First-principles data

| Compound | Case | Method | Remark | Electron affinity χ [eV] |
|---|---|---|---|---|
| indium(II) sulfide | atomically thin sheet, two layers, turned 180°, S over a hollow | HSE03 | - | 4.4 |
| tungsten(IV) telluride | atomically thin sheet, two layers, parallel, Te over W | WC | doubtful | 3.7 |
| MoTe2 | sheet, two layers, turned 180°, Te over a hollow | PBE | - | 3.8 |
| WSSe | atomically thin sheet, two layers, turned 180°, Se over a hollow | LDA | doubtful | 4.9 |
| Bi2S3 | sheet, two layers, parallel, S over a deeper S | LDA | - | 5.6 |
| platinic oxide | atomically thin sheet, two layers, turned 180°, O over O | LDA | - | 5.5 |
| ordered GaTe0.5Se0.5 | atomically thin sheet, two layers, parallel, Se over a hollow | HSE06@PBE | doubtful | 3.6 |
| tungsten(IV) sulfide | atomically thin sheet | HSE06@PBE | - | 3.4 |
| gallium monosulfide | atomically thin sheet, two layers, turned 180°, S over Ga | LDA | - | 4.1 |
| ordered In0.5Ga0.5S0.5Se0.5 | atomically thin sheet, two layers, turned 180°, Se over a hollow | revPBE+D3(BJ) | - | 4.5 |
| WSeTe | atomically thin sheet, two layers, turned 180°, Te over W | vdW-DF-C09 | doubtful | 4.8 |
| SnZnTe2 | sheet, two layers, turned 180°, Te over a hollow | PBEsol+D3(BJ) | doubtful | 5.4 |
| CdInAlS4 | atomically thin sheet, two layers, turned 180°, S over S | LDA | doubtful | 4.4 |
| SnBiSbS4 | atomically thin sheet, two layers, parallel, S over Sb | PBE | doubtful | 5.1 |
| PbBi2Te4 | atomically thin sheet, two layers, parallel, Te over Te | rev-vdW-DF2 | - | 4.6 |
| ordered HfNI0.5Br0.5 | atomically thin sheet, two layers, turned 180°, I over Hf | HSE06@PBE | doubtful | 4.3 |